Calculated properties

Ta4Mo, (001) film, about 8 Å thick ({100} on the underlying cubic axes), with Nb for the outermost Ta; PBEsol; ⟨d$_{NN}$⟩ 2.762 Å; thickness excluding van der Waals radii 6.259 Å; substituent–host nearest-neighbor distance in the film 2.756 Å
tetragonal Zr$_{4}$In$_{2}$N (I4$_{1}$/amd, No. 141), (001) facet, slab thickness = 13.8 Å; r2SCAN+D3(BJ)-ATM+SOC; workfunction 3.89 eV
tetragonal Sc$_{5}$RuAu$_{4}$ (P4/mmm, No. 123), (110) facet, slab thickness = 9.3 Å; PBEsol; surface energy per unit area 1.38 J m-2
monoclinic Ni$_{3}$Cu$_{4}$ (C2/m, No. 12), (100) facet, slab thickness = 8.2 Å; PBEsol; near-Fermi-level density of states (DOS, window half-width ≈ 0.2 eV) 1.026 states/eV per atom